PBEsol gives MgTiFe4 (#216) (remark: doubtful; without LO-TO splitting) a top optical phonon of 386 cm⁻¹. r2SCAN predicts that ScInO3 (#194) has a volume of 12.9 Å³ per atom.